[r²SCAN+rVV10] palladium tantalum fluoride (PdTaF₆) in C2/m, No. 12: electron effective mass me* along the b direction = 25 mₑ, electron effective mass at 2° from the c axis = 50 mₑ
[DFT-r2SCAN] LaCu₂CmO₄ in P3̄m1, No. 164: me* in the ab plane = 1.1 mₑ, electron effective mass along the c axis = 1.7 mₑ
[r²SCAN+rVV10] C₂₂H₁₃BrO₃ in P1̄, No. 2: me* (8° from [100]) = 4.3 mₑ, electron m* at 15° relative to the a–b plane normal = 18 mₑ, electron effective mass at 19° from the b axis = 46 mₑ
[r²SCAN+rVV10] C₆H₄CuN₄O₂ in P2₁2₁2₁, No. 19: electron effective mass along the c axis = 33 mₑ
[r²SCAN+U] manganese tin molybdenum oxide (MnSnMoO₆) in P4₂nm, No. 102: me* in the ab plane = 1.6 mₑ, electron effective mass along the c axis = 1.3 mₑ
[r²SCAN+rVV10] BaAu₂SiSeS₃ in P1, No. 1: me* (10° from [100]) = 0.25 mₑ, electron effective mass at 7° from [11̄1̄] = 0.35 mₑ, electron effective mass at 5° from [011̄] = 0.40 mₑ
[DFT-r2SCAN] cesium strontium fluoride (Cs₄Sr₃F₁₀) in I4/mmm, No. 139: me* in the ab plane = 0.48 mₑ, electron effective mass along the c axis = 0.81 mₑ
[r²SCAN+rVV10] C₂₀H₁₈N₂O₆ in P1̄, No. 2: me* (14° from [100]) = 1.4 mₑ, electron effective mass at 19° from the b axis = 2.6 mₑ, electron m* at 6° relative to the a–b plane normal = 15 mₑ
[DFT-r2SCAN] lithium rhodium oxide (Li₃RhO₄) in C2/m, No. 12: electron effective mass me* along the b direction = 6.1 mₑ, me* (6° from [100]) = 15 mₑ
[r²SCAN+U+rVV10] potassium strontium cobalt bromide (KSrCoBr₅) in C2/c, No. 15: electron effective mass at 9° from the c axis = 30 mₑ, me* (9° from a*) = 43 mₑ
[r²SCAN+rVV10] C22H20Ag2F6N4O6S2 in P-1: effective electron mass at 9° to the b* axis = 10 mₑ, electron effective mass at 6° from the c axis = 19 mₑ, me* (8° from [100]) = 31 mₑ
[DFT-r2SCAN] yttrium tungsten nitride (YWN₃) in Pmc2₁, No. 26: electron effective mass me* along the b direction = 0.45 mₑ, electron effective mass along the c axis = 0.75 mₑ, electron effective mass along a = 2.5 mₑ
[DFT-r2SCAN] FrCaAsO₄ in P2₁/m, No. 11: me* (7° from a*) = 0.41 mₑ, electron effective mass me* along the b direction = 0.42 mₑ, electron effective mass at 7° from the c axis = 0.43 mₑ
[r²SCAN+U] magnesium zinc manganese fluoride (MgZnMnF₆) in P3̄1c, No. 163: me* in the ab plane = 0.51 mₑ, electron effective mass along the c axis = 0.56 mₑ
[r²SCAN+rVV10] C₆H₁₀F₆N₂Si in P2/c, No. 13: electron m* at 6° relative to the a–b plane normal = 1.6 mₑ, me* (6° from [100]) = 2.6 mₑ
[r²SCAN+rVV10] LaAsOSe₂ in P4/nmm, No. 129: me* in the ab plane = 0.11 mₑ, electron effective mass along the c axis = 7.3 mₑ
[r²SCAN+rVV10] GdBiCuO4 in I4mm: me* in the ab plane = 0.55 mₑ
[r²SCAN+rVV10] AcBrCl2 in Pm: me* (6° from [100]) = 0.75 mₑ, electron m* at 6° relative to the a–b plane normal = 0.76 mₑ, electron effective mass me* along the b direction = 0.95 mₑ
[DFT-r2SCAN] silver bismuth palladium fluoride (AgBiPdF₆) in P4₂nm, No. 102: me* in the ab plane = 12 mₑ
[r²SCAN+rVV10] Cs3Pb2Br3Cl4 in Immm: electron effective mass me* along the b direction = 0.11 mₑ, electron effective mass along a = 0.94 mₑ
[DFT-r2SCAN] erbium gold oxide (ErAuO₃) in P2₁/m, No. 11: electron effective mass me* along the b direction = 0.89 mₑ, electron effective mass at 19° from the c axis = 0.92 mₑ, me* (19° from a*) = 2.2 mₑ
[r²SCAN+rVV10] Ca₄SiI₄ in C2/m, No. 12: electron effective mass me* along the b direction = 0.43 mₑ, me* (11° from [100]) = 0.55 mₑ, electron m* at 11° relative to the a–b plane normal = 0.57 mₑ
[r²SCAN+U] sodium lithium manganese oxide (Na₃LiMn₂O₆) in C2/m, No. 12: electron effective mass at 3° from [101] = 2.5 mₑ, electron effective mass me* along the b direction = 2.6 mₑ, electron effective mass at 6° from [101̄] = 7.0 mₑ
[DFT-r2SCAN] zinc metavanadate in Amm2, No. 38: electron effective mass me* along the b direction = 1.2 mₑ, electron effective mass along a = 1.9 mₑ, electron effective mass along the c axis = 12 mₑ
[DFT-r2SCAN] barium silver scandium sulfide (BaAgScS₃) in Pnma, No. 62: electron effective mass me* along the b direction = 0.44 mₑ, electron effective mass along a = 1.3 mₑ, electron effective mass along the c axis = 6.9 mₑ
[DFT-r2SCAN] nickel gallium sulfide in C2, No. 5: electron m* at 4° relative to the a–b plane normal = 4.7 mₑ, me* (4° from [100]) = 7.3 mₑ, electron effective mass me* along the b direction = 14 mₑ
[r²SCAN+rVV10] AgPdBr4 in C2/c: electron effective mass me* along the b direction = 1.2 mₑ, electron effective mass at 3° from the c axis = 3.5 mₑ, me* (3° from a*) = 13 mₑ
[r²SCAN+rVV10] RbScGeBr₆ in P312, No. 149: me* in the ab plane = 36 mₑ, electron effective mass along the c axis = 43 mₑ
[DFT-r2SCAN] lead magnesium chromium oxide (PbMgCr₂O₈) in P3̄m1, No. 164: me* in the ab plane = 1.4 mₑ, electron effective mass along the c axis = 8.6 mₑ
[r²SCAN+rVV10] C₅H₆AgNO₃ in P2₁, No. 4: me* (15° from a*) = 2.5 mₑ, electron effective mass me* along the b direction = 2.8 mₑ, electron effective mass at 15° from the c axis = 3.7 mₑ
[DFT-r2SCAN] Tl₂Al₂Sb₂O₇ in P3̄m1, No. 164: me* in the ab plane = 0.53 mₑ, electron effective mass along the c axis = 0.67 mₑ
[DFT-r2SCAN] K₂U₃Te₄O₁₈ in P1̄, No. 2: electron effective mass me* along the b direction = 18 mₑ